Task: estimate the DFT-PBEsol result for NbVBr6 (Fm-3m).
Answer: density of states N(E) averaged over approximately E_F ± 0.2 eV 0.668 states/eV per atom, near-E_F spin polarization -28.74 % and maximum site-projected spin moment 2.150 Bohr magnetons

Q: What does DFT (r2SCAN) give for rhombohedral W2GaC (R3m, rhombohedral) (at the lattice parameters of Nb2GaC)?
A: The Debye temperature Θ_D from the average sound velocity is 315.7 K.

Task: estimate the DFT (r2SCAN) result for Pb4SrTe5 (R-3m) (-0.8% biaxial strain in the (0001) plane).
Answer: unit-cell edge length a 4.613 angstrom, unit-cell parameter c 57.47 angstrom, mass per unit volume 7.313 g/cm3, mean nearest-neighbour distance 3.274 angstrom, distance from strontium to the closest atom in its first coordination shell 3.326 angstrom and maximum distance from Sr to its first-shell neighbors 3.326 angstrom

Task: estimate the SevenNet-l3i5 (machine-learned potential) result for rhombohedral KInI3 (R-3, rhombohedral).
Answer: average volume per atom 47.9 Å³ per atom

Q: What does hybrid DFT (HSE06) give for orthorhombic SnMgSe2 (Pmc21, orthorhombic)?
A: The computed bandgap energy is 2.46 eV.

Q: What does DFT (r2SCAN) give for In3P2As (P-4m2) (P-4m2 order with 44% unlike pairs)?
A: The CBM effective mass is 0.05 m0.

Q: What does hybrid DFT (HSE06) give for TiRuIr2 (P4/mmm)?
A: The density of states N(E) averaged over approximately E_F ± 0.2 eV is 0.681 states/eV per atom and the average electron speed at the Fermi level is 6.182 10⁵ m/s.

Task: estimate the DFT (r2SCAN) result for tetragonal La2AsPO8 (I-4, tetragonal).
Answer: average volume per atom 12.9 Å³ per atom

Q: What does DFT-PBEsol give for orthorhombic MoCu3 (Pmmn, orthorhombic) (at the lattice parameters of MoNi3)?
A: The reflectance (589 nm) is 56.07 %, the n(589 nm) is 3.435, the imaginary part of the refractive index at 589 nm is 3.407, the n(193 nm) is 1.176 and the imaginary part of the refractive index at 193 nm is 2.042.

Task: estimate the DFT-PBEsol result for Heusler MnCo2Ge (-1.6% equibiaxial strain in (001)).
Answer: reflectance (589 nm) 58.46 %, n(589 nm) 4.702, imaginary part of the refractive index at 589 nm 3.573, n(193 nm) 1.892 and imaginary part of the refractive index at 193 nm 1.799

Q: What does HSE12+SOC give for orthorhombic BaAgCuSe2 (Cmme, orthorhombic) (remark: doubtful: the cell is unstable against strain in DFT)?
A: The bulk elastic modulus is 46 GPa.

Q: What does DFT-PBEsol give for tetragonal V2MoGe2 (P4/mbm, tetragonal)?
A: The E_f is -0.22 eV per atom.

Q: What does HISS give for hexagonal VCu3 (P63/mmc, hexagonal) (remark: not the ground state)?
A: The aggregate shear-wave velocity V_S is 2.469 km/s and the Debye temperature Θ_D from the average sound velocity is 346.6 K.

Task: estimate the DFT-PBEsol result for trigonal Ni4Cu5Sn3 (P3m1, trigonal) (+1% biaxial strain parallel to (11-20), zero out-of-plane strain).
Answer: computed bandgap energy 0.00 eV

Q: What does r²SCAN+D3(BJ) give for trigonal GeP2O6F2 (P-3, trigonal)?
A: The CBM effective mass is 0.76 m0.

Task: estimate the hybrid DFT (HSE06) result for monoclinic Co4Pd3Fe2 (C2/m, monoclinic).
Answer: density of states N(E) averaged over approximately E_F ± 0.2 eV 0.324 states/eV per atom, near-E_F spin polarization -37.22 % and maximum site-projected spin moment 3.348 Bohr magnetons

Q: What does DFT (r2SCAN) give for orthorhombic ZrGe2SiO8 (Cmmm, orthorhombic)?
A: The average volume per atom is 9.8 Å³ per atom.

Task: estimate the DFT (LDA) result for rhombohedral USn (R-3m, rhombohedral) (under uniaxial strain of +2.4% in the [0001] direction).
Answer: magnetization M 0.88 μ_B/atom

Q: What does DFT (r2SCAN) give for monoclinic FePSe (P21/c, monoclinic) (under uniaxial strain of +1.5% in the [001] direction)?
A: The average volume per atom is 14.6 Å³ per atom.

Q: What does HSE12s give for MnCoSn2 (P6/mmm) (spins parallel)?
A: The magnetization M is 0.57 μ_B/atom.

Q: What does MACE-MPA-0 (machine-learned potential) give for tetragonal DyCuNiGe2 (I-4m2, tetragonal) (uniaxial ε_[100] = -4.5%, ε_⊥ = 0)?
A: The E(ε) − E(0) is 19.58 meV per atom and the σ_uniaxial (tensile > 0) is -8.662 GPa.

Task: estimate the DFT (r2SCAN) result for rhombohedral SrLa2RuO6 (R-3, rhombohedral) (remark: doubtful).
Answer: directional harmonic mean hole mass ⟨1/m_h*⟩⁻¹ 7.107 m0

Q: What does DFT (r2SCAN) give for orthorhombic Sc5SbBi4 (Immm, orthorhombic)?
A: The unit-cell edge length a is 4.233 angstrom, the unit-cell edge length b is 5.989 angstrom, the unit-cell parameter c is 21.20 angstrom, the mass per unit volume is 7.309 g/cm3 and the mean nearest-neighbour distance is 2.983 angstrom.

Task: estimate the DFT-PBEsol result for monoclinic Cu5AuAgIn5 (Cm, monoclinic).
Answer: mass per unit volume 9.145 g/cm3, mean nearest-neighbour distance 2.642 angstrom, unit-cell edge length a 9.119 angstrom, unit-cell edge length b 5.305 angstrom, unit-cell parameter c 8.983 angstrom and cell angle beta (conventional cell) 90.08 degrees